Calculated properties

r2SCAN+U shifted to the HSE06 gap gives tetragonal KCrF3 (potassium trifluorochromate(II)) in P4/mmm an energy at which direct absorption first reaches 1 per micrometre of 3.92 eV, a calculated excess of the optical onset over the energy gap of 0.21 eV, an energy at which direct absorption first reaches 10 per micrometre of 6.51 eV, a coefficient of direct absorption for 589 nm light of 0.00 per μm and an ideal solar cell efficiency for a 0.5 μm thick absorber with direct absorption only of 0.1 %.
r2SCAN+rVV10 shifted to the HSE06 gap gives monoclinic C18H14ClNO2 in P21 an energy at which direct absorption first reaches 1 per micrometre of 3.92 eV, a calculated excess of the optical onset over the energy gap of 0.05 eV, an energy at which direct absorption first reaches 10 per micrometre of 3.92 eV, a coefficient of direct absorption for 589 nm light of 0.00 per μm and an ideal solar cell efficiency for a 0.5 μm thick absorber with direct absorption only of 0.1 %.
r2SCAN+U shifted to the HSE06 gap gives monoclinic TlTiF4 in C2/c an energy at which direct absorption first reaches 1 per micrometre of 3.88 eV, a calculated excess of the optical onset over the energy gap of 0.69 eV, an energy at which direct absorption first reaches 10 per micrometre of 6.02 eV, a coefficient of direct absorption for 589 nm light of 0.00 per μm and an ideal solar cell efficiency for a 0.5 μm thick absorber with direct absorption only of 0.4 %.
r2SCAN+rVV10 shifted to the HSE06 gap gives K2CdBr4 in P21 an energy at which direct absorption first reaches 1 per micrometre of 4.54 eV, a calculated excess of the optical onset over the energy gap of 0.05 eV, an energy at which direct absorption first reaches 10 per micrometre of 5.10 eV, a coefficient of direct absorption for 589 nm light of 0.00 per μm and an ideal solar cell efficiency for a 0.5 μm thick absorber with direct absorption only of 0.0 %.
r2SCAN+U shifted to the HSE06 gap gives rhombohedral Ba3CoScO6 in R-3c an energy at which direct absorption first reaches 1 per micrometre of 4.62 eV, a calculated excess of the optical onset over the energy gap of 0.17 eV, an energy at which direct absorption first reaches 10 per micrometre of 4.73 eV, a coefficient of direct absorption for 589 nm light of 0.00 per μm and an ideal solar cell efficiency for a 0.5 μm thick absorber with direct absorption only of 0.0 %.
r2SCAN shifted to the HSE06 gap gives Pm6TeO12 in R-3 (remark: 4f levels left out) an energy at which direct absorption first reaches 1 per micrometre of 4.57 eV, a calculated excess of the optical onset over the energy gap of 0.20 eV, an energy at which direct absorption first reaches 10 per micrometre of 5.71 eV, a coefficient of direct absorption for 589 nm light of 0.00 per μm and an ideal solar cell efficiency for a 0.5 μm thick absorber with direct absorption only of 0.0 %.
r2SCAN shifted to the HSE06 gap predicts that tetragonal NbBO4 in I41/amd has an energy at which direct absorption first reaches 1 per micrometre of 4.45 eV, a calculated excess of the optical onset over the energy gap of 0.21 eV, an energy at which direct absorption first reaches 10 per micrometre of 4.75 eV, a coefficient of direct absorption for 589 nm light of 0.00 per μm and an ideal solar cell efficiency for a 0.5 μm thick absorber with direct absorption only of 0.0 %.
r2SCAN+rVV10 shifted to the HSE06 gap predicts that monoclinic Ba2SrCaSe4 in P2/m has an energy at which direct absorption first reaches 1 per micrometre of 3.22 eV, a calculated excess of the optical onset over the energy gap of 0.46 eV, an energy at which direct absorption first reaches 10 per micrometre of 3.44 eV, a coefficient of direct absorption for 589 nm light of 0.00 per μm and an ideal solar cell efficiency for a 0.5 μm thick absorber with direct absorption only of 2.5 %.
r2SCAN+U shifted to the HSE06 gap predicts that monoclinic MnP4O11 in P21/c has an energy at which direct absorption first reaches 1 per micrometre of 6.53 eV, a calculated excess of the optical onset over the energy gap of 0.95 eV, an energy at which direct absorption first reaches 10 per micrometre of 8.53 eV, a coefficient of direct absorption for 589 nm light of 0.00 per μm and an ideal solar cell efficiency for a 0.5 μm thick absorber with direct absorption only of 0.0 %.
r2SCAN shifted to the HSE06 gap gives Rb2K3TcO6 in C2/m an energy at which direct absorption first reaches 1 per micrometre of 3.11 eV, a calculated excess of the optical onset over the energy gap of 0.27 eV, an energy at which direct absorption first reaches 10 per micrometre of 3.45 eV, a coefficient of direct absorption for 589 nm light of 0.00 per μm and an ideal solar cell efficiency for a 0.5 μm thick absorber with direct absorption only of 3.4 %.
r2SCAN+rVV10 shifted to the HSE06 gap gives monoclinic C10H22Cl4Cu2N2 in P21/c an energy at which direct absorption first reaches 1 per micrometre of 4.65 eV, a calculated excess of the optical onset over the energy gap of 0.13 eV, an energy at which direct absorption first reaches 10 per micrometre of 5.72 eV, a coefficient of direct absorption for 589 nm light of 0.00 per μm and an ideal solar cell efficiency for a 0.5 μm thick absorber with direct absorption only of 0.0 %.
r2SCAN+rVV10 shifted to the HSE06 gap gives SnGeO3 in P21/c an energy at which direct absorption first reaches 1 per micrometre of 3.47 eV, a calculated excess of the optical onset over the energy gap of 0.61 eV, an energy at which direct absorption first reaches 10 per micrometre of 4.50 eV, a coefficient of direct absorption for 589 nm light of 0.00 per μm and an ideal solar cell efficiency for a 0.5 μm thick absorber with direct absorption only of 1.6 %.
r2SCAN shifted to the HSE06 gap predicts that tetragonal BaSrF4 in I41/amd has an energy at which direct absorption first reaches 1 per micrometre of 8.94 eV, a calculated excess of the optical onset over the energy gap of 0.18 eV, an energy at which direct absorption first reaches 10 per micrometre of 9.52 eV, a coefficient of direct absorption for 589 nm light of 0.00 per μm and an ideal solar cell efficiency for a 0.5 μm thick absorber with direct absorption only of 0.0 %.
r2SCAN shifted to the HSE06 gap+SOC predicts that monoclinic K2Pb3Cl8 in C2/m has an energy at which direct absorption first reaches 1 per micrometre of 4.09 eV, a calculated excess of the optical onset over the energy gap of 0.21 eV, an energy at which direct absorption first reaches 10 per micrometre of 4.35 eV, a coefficient of direct absorption for 589 nm light of 0.00 per μm and an ideal solar cell efficiency for a 0.5 μm thick absorber with direct absorption only of 0.0 %.
r2SCAN+rVV10 shifted to the HSE06 gap predicts that orthorhombic Sr2SnSeS3 in Ama2 has an energy at which direct absorption first reaches 1 per micrometre of 3.38 eV, a calculated excess of the optical onset over the energy gap of 0.19 eV, an energy at which direct absorption first reaches 10 per micrometre of 3.57 eV, a coefficient of direct absorption for 589 nm light of 0.00 per μm and an ideal solar cell efficiency for a 0.5 μm thick absorber with direct absorption only of 1.7 %.
r2SCAN shifted to the HSE06 gap gives CaC2-III in C2/m an energy at which direct absorption first reaches 1 per micrometre of 4.22 eV, a calculated excess of the optical onset over the energy gap of 0.63 eV, an energy at which direct absorption first reaches 10 per micrometre of 4.76 eV, a coefficient of direct absorption for 589 nm light of 0.00 per μm and an ideal solar cell efficiency for a 0.5 μm thick absorber with direct absorption only of 0.0 %.